Computed values

Task: estimate the r²SCAN result for Na<sub>6</sub>Rb<sub>3</sub>Sb<sub>2</sub>AsO<sub>12</sub> (I222).
Answer: mean nearest-neighbour (NN) distance of arsenic for a coordination number of 4 1.712 Å

Task: estimate the GGA-PBEsol result for Te substituting for Se in Ba2TiS3Se (Immm) (1 in 5) (remark: doubtful: it relaxed to a cell whose proportions differ from the given one's by over 8%).
Answer: calculated HOMO-LUMO energy gap ΔE<sub>HL</sub> 0.000 eV

Q: What does HSE give for Li2BrI (Cm)?
A: The calculated minimum direct band gap is 5.308 eV.

Task: estimate the GGA-PBEsol result for Hg<sub>2</sub>CdS<sub>2</sub>Se (Cmc2<sub>1</sub>) (remark: without LO-TO splitting).
Answer: highest Γ-point phonon frequency 281 cm^-1

Q: What does GGA-PBEsol give for a Ge-for-Sb substitution in InSbO<sub>3</sub> (R3m) (1 in every 7 substituted)?
A: The total spin magnetic moment of the cell is 1 μB and the largest atomic spin magnetic moment is 0.150 μB.

Task: estimate the r2SCAN+SOC result for a (101)-oriented surface of Au<sub>4</sub>Pt (I4/m) (3.4 Å thick) (remark: doubtful: it includes the strain energy of another functional's geometry).
Answer: surface energy γ 1.3 J/m2

Task: estimate the GGA-PBEsol result for MoNbTi<sub>2</sub>C<sub>4</sub> (R-3m).
Answer: C<sub>33</sub> 530.6 GPa, C<sub>44</sub> 226.3 GPa, ν (Hill average) 0.225, longitudinal wave speed c<sub>L</sub> in a polycrystal 9.242 km/s, transverse sound velocity v<sub>t</sub> of the polycrystalline aggregate 5.505 km/s and θ<sub>D</sub>^el 836.2 K

Q: What does GGA-PBEsol give for Nb substituting for Zr in a sheet of ZrTiI4 (1 in 6)?
A: The electron work function is 3.8 eV.

Q: What does r2SCAN+SOC give for CaZn2GaSi (I-4m2)?
A: The DOS within ~0.2 eV of E<sub>F</sub> is 0.204 states/eV per atom.

Task: estimate the TM result for Ru substituting for Pd in PdAl2 (Fm-3m) (1 in 16).
Answer: DOS within ~0.4 eV of E<sub>F</sub> 0.381 states/eV per atom

Task: estimate the HSE result for InPd<sub>2</sub>Zr<sub>3</sub> (P4/mmm) (remark: doubtful: it relaxed to a cell whose proportions differ from the given one's by over 8%).
Answer: DOS within ~0.4 eV of E<sub>F</sub> 0.672 states/eV per atom

Q: What does HSE give for a (100)-oriented surface of RuMg<sub>3</sub> (I4/mmm) (6.1 Å thick) (remark: doubtful: it includes the strain energy of another functional's geometry)?
A: The surface energy γ is 1.1 J/m2.

Task: estimate the HSE result for the (100) surface of ThCrS3 (Pnma) (7.1 Å film) (remark: not the ground state).
Answer: ionization energy 5.2 eV

Task: estimate the WC result for TiMnF<sub>6</sub> (Fm-3m) (remark: doubtful).
Answer: electron band mass 2.50 m0

Q: What does vdW-DF2 give for a neutral W vacancy (site 4 of 4) in TaW4MoN6 (P3m1) (48-atom cell, from the pure elements) (remark: doubtful: it includes the strain energy of another functional's geometry)?
A: The ΔE<sub>f</sub> is -0.2 eV.

Task: estimate the DFT-LDA result for RbMgSb (P4/nmm).
Answer: B<sub>0</sub> 26 GPa